Simulation summary

We ran r2SCAN+rVV10//rev-vdW-DF2 on RuCp2 adsorbed on Ru(0001) precovered with 3.8 NH per nm² (1.59 nm² cell) (remark: the same calculation in rev-vdW-DF2 missed its lab check on clean surfaces; it binds differently on the clean surface) and found that its change in adsorption energy from the clean surface (positive if weaker) is 0.57 eV. We ran RPBE//rev-vdW-DF2 on NH3 adsorbed on Mo(110) already carrying 1.1 C6H6 adsorbates per square nanometre (1.75 nm² surface supercell) (remark: the same calculation in rev-vdW-DF2 missed its lab check on clean surfaces; the clean surface's cell may differ in width) and found that its change in adsorption energy from the clean surface (positive if weaker) is 0.11 eV.